First-principles data

Ca3Au4Al7 (C2/m) | r2SCAN | DOS at EF: 0.35 per eV per atom
Ra3GaN3 (P63/m, no. 176) | r2SCAN+rVV10 | DOS at EF: 0.023 per eV per atom
CaPdAgIn (F-43m, no. 216) | r2SCAN | DOS at EF: 0.40 per eV per atom
EuNi2Sb2 (I4/mmm, no. 139) | r2SCAN | DOS at EF: 0.56 per eV per atom
Mg3NiIn (Pmma, no. 51) | r2SCAN | DOS at EF: 0.32 per eV per atom
MoPt2Zn (P4/mmm) | r2SCAN | DOS at EF: 0.48 per eV per atom
ZrTi2N4 (Cmcm, no. 63) | r2SCAN | DOS at EF: 0.061 per eV per atom
Sc3Hf4ZrN8 (R-3m) | r2SCAN | DOS at EF: 0.24 per eV per atom
ZrPtAl (P-62c) | r2SCAN | DOS at EF: 0.64 per eV per atom
Ag2Au2Ge (C2/m, no. 12) | r2SCAN | DOS at EF: 0.26 per eV per atom
Zr5FeBi3 (P-62m) | r2SCAN | DOS at EF: 0.52 per eV per atom
Ca2PuTe3 (Immm, no. 71) | r2SCAN+rVV10 | DOS at EF: 0.30 per eV per atom
Y3Mg3Rh2Cu (P-62m, no. 189) | r2SCAN | DOS at EF: 0.65 per eV per atom
La2Si3 (Cmcm, no. 63) | r2SCAN | DOS at EF: 0.56 per eV per atom
RbNa4Ag3F12 (Im-3, no. 204) | r2SCAN | DOS at EF: 0.76 per eV per atom
Cu2InGeTe4 (I-42m) | r2SCAN+rVV10 | DOS at EF: 0.48 per eV per atom